Calculations on CoVSi [F-43m] with r2SCAN yield a calculated smallest direct gap of 1.413 eV.

With PBE, we obtain for Ca2Si2AsP2Br3 [Cm] a volume of 27 Å³/atom.

With PBE, we obtain for CdZnTe2 [P-4m2] a volume of 33 Å³/atom.

Calculations on Ni3Pt2Co3 [P4mm] with PBE yield a density of states within about 0.2 eV of the Fermi level of 1.180 states/eV per atom, a spin polarisation near the Fermi level of -65.50 % and a largest spin moment on one atom of 1.830 μB.

Calculations on Nb4AsP3 [C2] (ε_biax = +2% in the (010) plane) with PBE yield a calculated band gap of 0.0 eV.

Calculations on LuScSi2O7 [C2] with PBE yield an electron effective mass of 2.34 m_e.

Calculations on Cu2AgNi [R3m] with PBEsol yield a formation energy of 0.1 eV/atom.

With PBEsol, we obtain for Mo2W3N5 [Amm2] (ε_biax = -0.8% in the (100) plane) a density of states within about 0.2 eV of the Fermi level of 0.504 states/eV per atom and a mean in-plane stress, positive in tension of -5.842 GPa.

With PBEsol, we obtain for MgCaLi4Si2 [R3m] (ε_biax = +1% in the (0001) plane) a density of states within about 0.2 eV of the Fermi level of 0.105 states/eV per atom, an energy relative to the unstrained cell of 0.066 meV/atom and a mean in-plane stress, positive in tension of -0.042 GPa.

Calculations on Pb5CdS6 [C2/m] with WC yield a calculated smallest direct gap of 0.785 eV.

Calculations on NbCrSe4 [P-6m2] with rVV10 (remark: doubtful) yield a formation energy of -0.6 eV/atom.

Calculations on rhombohedral AlLaO3 with PBEsol+D3 (remark: doubtful: it includes the strain energy of another functional's geometry) yield a formation energy of -3.7 eV/atom. In experiments on it, the formation enthalpy is -1801.6 kJ/mol (perovskite, 298 K).

Calculations on BaGaGeH [P3m1] (+3% biaxial strain in the (11-20) plane) with PBE+D3 (remark: without LO-TO splitting) yield a highest zone-center phonon of 1051 cm-1.

Calculations on Al2YLaO6 [Imm2] with PBEsol yield an electron effective mass of 0.78 m_e.

Calculations on CaHBO3 [P21/c] with PBE yield a shortest distance from Ca to its first shell of neighbours of 2.344 Å and a longest distance from Ca to its first shell of neighbours of 2.423 Å.

Calculations on NiY2Si3 [P-6m2] with PBEsol yield a density of states within about 0.2 eV of the Fermi level of 0.745 states/eV per atom.

Calculations on SnSi3C2Ge2 [Pm] (ε_biax = -1.6% in the (010) plane) with GFN1-xTB (tight binding) yield a volume of 17 Å³/atom.

With rev-vdW-DF2, we obtain for AlOCl [Pmmn] (remark: doubtful) a hole mass (harmonic mean over directions) of 1.783 m_e.

With PBE, we obtain for Ge2Pb3C3Sn2 [P3m1] a calculated band gap of 0.0 eV.

With r2SCAN, we obtain for rocksalt BaSe [Fm-3m] an electron effective mass of 0.42 m_e.

With PET-OMat-S (machine-learned potential), we obtain for PdRuGe [P4/nmm] (ε_biax = +1.5% in the (001) plane) a volume of 16 Å³/atom.

Calculations on TiNbHf2O8 [I-42m] with PBEsol yield a volume of 11 Å³/atom.

Calculations on Hg2SSe [P-4m2] with PBE yield a lowest optical phonon at the zone centre (negative if imaginary) of 20.68 cm⁻¹.

Calculations on ZrHf3O8 [P-42m] with LDA (remark: doubtful: it includes the strain energy of another functional's geometry) yield an energy relative to the Amm2 order of 0.029 meV/atom.